Calculations on Sn2Y3La2 (C2/m, monoclinic) with r2SCAN yield a mean atoms-in-molecules (AIM) charge on La of 1.02 e, a mean atoms-in-molecules (AIM) charge on Y of 0.89 e and a mean atoms-in-molecules (AIM) charge on Sn of -2.36 e.

With r²SCAN+rVV10, we obtain for ZrAg2Fr2Te4 (C222, orthorhombic) a mean atoms-in-molecules (AIM) charge on Fr of 0.78 e, a mean atoms-in-molecules (AIM) charge on Ag of 0.04 e, a mean atoms-in-molecules (AIM) charge on Zr of 1.68 e and a mean atoms-in-molecules (AIM) charge on Te of -0.83 e.

With r²SCAN+rVV10, we obtain for AuBa2 (P-3m1, trigonal) a mean atoms-in-molecules (AIM) charge on Ba of 0.82 e and a mean atoms-in-molecules (AIM) charge on Au of -1.64 e.

Calculations on TaHSeS (R3m, rhombohedral) with r²SCAN+rVV10 yield a mean atoms-in-molecules (AIM) charge on Ta of 1.97 e, a mean atoms-in-molecules (AIM) charge on H of -0.47 e, a mean atoms-in-molecules (AIM) charge on Se of -0.65 e and a mean atoms-in-molecules (AIM) charge on S of -0.86 e.

With r²SCAN+U, we obtain for vanadium dioxide(M) a mean atoms-in-molecules (AIM) charge on V of 2.24 e and a mean atoms-in-molecules (AIM) charge on O of -1.12 e.

With r2SCAN, we obtain for AlIn2Au4Sr2 (I4/mmm, tetragonal) a mean atoms-in-molecules (AIM) charge on Sr of 1.45 e, a mean atoms-in-molecules (AIM) charge on Au of -1.20 e, a mean atoms-in-molecules (AIM) charge on In of 0.11 e and a mean atoms-in-molecules (AIM) charge on Al of 1.68 e.

With r2SCAN, we obtain for La2BaF8 (C2/m, monoclinic) a mean atoms-in-molecules (AIM) charge on Ba of 1.76 e, a mean atoms-in-molecules (AIM) charge on La of 2.37 e and a mean atoms-in-molecules (AIM) charge on F of -0.81 e.

Calculations on V3AlH3 (Pm-3n) with r2SCAN yield a mean atoms-in-molecules (AIM) charge on V of 0.74 e, a mean atoms-in-molecules (AIM) charge on Al of 0.08 e and a mean atoms-in-molecules (AIM) charge on H of -0.77 e.

With r2SCAN, we obtain for Pd2SrSbAs (I4/mmm, tetragonal) a mean atoms-in-molecules (AIM) charge on Sr of 1.45 e, a mean atoms-in-molecules (AIM) charge on Pd of -0.48 e, a mean atoms-in-molecules (AIM) charge on Sb of -0.22 e and a mean atoms-in-molecules (AIM) charge on As of -0.27 e.

Calculations on Sn2Au15Ca2 (R-3m, rhombohedral) with r2SCAN yield a mean atoms-in-molecules (AIM) charge on Ca of 1.53 e, a mean atoms-in-molecules (AIM) charge on Au of -0.27 e and a mean atoms-in-molecules (AIM) charge on Sn of 0.46 e.

Calculations on ordered Rb1.5Na0.5NpTe3 (C2/m, monoclinic) with r²SCAN+rVV10 yield a mean atoms-in-molecules (AIM) charge on Rb of 0.78 e, a mean atoms-in-molecules (AIM) charge on Na of 0.85 e, a mean atoms-in-molecules (AIM) charge on Np of 1.74 e and a mean atoms-in-molecules (AIM) charge on Te of -1.11 e.

With r2SCAN, we obtain for ZnAuCu6 (P-6m2, hexagonal) a mean atoms-in-molecules (AIM) charge on Cu of 0.06 e, a mean atoms-in-molecules (AIM) charge on Au of -0.61 e and a mean atoms-in-molecules (AIM) charge on Zn of 0.22 e.

Calculations on Sn4Au2Pd (C2/m, monoclinic) with r2SCAN yield a mean atoms-in-molecules (AIM) charge on Pd of -0.64 e, a mean atoms-in-molecules (AIM) charge on Au of -0.86 e and a mean atoms-in-molecules (AIM) charge on Sn of 0.59 e.

Calculations on Sn2RuY2 (Ibam, orthorhombic) with r2SCAN yield a mean atoms-in-molecules (AIM) charge on Y of 1.54 e, a mean atoms-in-molecules (AIM) charge on Ru of -1.33 e and a mean atoms-in-molecules (AIM) charge on Sn of -0.87 e.

Calculations on Mn2P4O13 (C2221) with r²SCAN+U yield a mean atoms-in-molecules (AIM) charge on Mn of 1.99 e, a mean atoms-in-molecules (AIM) charge on P of 3.90 e and a mean atoms-in-molecules (AIM) charge on O of -1.51 e.

Calculations on ZrPtIn2 (Cmcm) with r2SCAN yield a mean atoms-in-molecules (AIM) charge on Zr of 1.50 e, a mean atoms-in-molecules (AIM) charge on Pt of -1.69 e and a mean atoms-in-molecules (AIM) charge on In of 0.09 e.

Calculations on HfCuRbSe3 (P21/m, monoclinic) with r²SCAN+rVV10 yield a mean atoms-in-molecules (AIM) charge on Rb of 0.81 e, a mean atoms-in-molecules (AIM) charge on Cu of 0.33 e, a mean atoms-in-molecules (AIM) charge on Hf of 2.08 e and a mean atoms-in-molecules (AIM) charge on Se of -1.07 e.

With r2SCAN, we obtain for Al3Ag7Sr2 (P2/m, monoclinic) a mean atoms-in-molecules (AIM) charge on Sr of 1.40 e, a mean atoms-in-molecules (AIM) charge on Ag of -0.70 e and a mean atoms-in-molecules (AIM) charge on Al of 0.69 e.

Calculations on GaHf2N (R-3m, rhombohedral) with r2SCAN yield a mean atoms-in-molecules (AIM) charge on Hf of 1.57 e, a mean atoms-in-molecules (AIM) charge on Ga of -1.15 e and a mean atoms-in-molecules (AIM) charge on N of -2.00 e.

Calculations on PdNi5 (Cmmm, orthorhombic) with r2SCAN yield a mean atoms-in-molecules (AIM) charge on Ni of 0.08 e and a mean atoms-in-molecules (AIM) charge on Pd of -0.39 e.

Calculations on Pt2NdB (P6222, hexagonal) with r2SCAN yield a mean atoms-in-molecules (AIM) charge on Nd of 1.72 e, a mean atoms-in-molecules (AIM) charge on Pt of -0.98 e and a mean atoms-in-molecules (AIM) charge on B of 0.24 e.

With r2SCAN, we obtain for Rh5Nb4Mg (P4/mmm, tetragonal) a mean atoms-in-molecules (AIM) charge on Mg of 1.57 e, a mean atoms-in-molecules (AIM) charge on Nb of 1.09 e and a mean atoms-in-molecules (AIM) charge on Rh of -1.18 e.

Calculations on Zn6Cu5 (Immm, orthorhombic) with r2SCAN yield a mean atoms-in-molecules (AIM) charge on Cu of -0.19 e and a mean atoms-in-molecules (AIM) charge on Zn of 0.16 e.

With r2SCAN, we obtain for Mn2YGe2 (I4/mmm, tetragonal) a mean atoms-in-molecules (AIM) charge on Y of 1.71 e, a mean atoms-in-molecules (AIM) charge on Mn of 0.39 e and a mean atoms-in-molecules (AIM) charge on Ge of -1.24 e.